Calculated properties

L10 PdFe in P4/mmm, No. 123 was studied in r2SCAN, where its mean atomic volume equals 13.7 Å^3/atom.